First-principles data

HSE06//r2SCAN+rVV10 run on bare buckled-dimer Si(100), p(2×2) cell, following fluorine adsorption to 1.7 × 10¹⁴ cm⁻², reaction 1/2 F2(g) → F(surface), A = 1.18 nm² per surface cell (remark: r2SCAN+rVV10 missed its lab check on metals) finished: mean reaction energy (from zero up to this coverage) = -4.77 eV
HSE06//r2SCAN+rVV10 run on hydroxylated m-ZrO₂(1̄11) (4.5 bridging OH nm⁻²) after exchange of 0.8 OH nm⁻² for Br, reaction OH(surface) + HBr(g) → Br(surface) + H2O(g), A = 1.33 nm² per surface cell (remark: not checked against measurements) finished: mean reaction energy (from zero up to this coverage) = -0.75 eV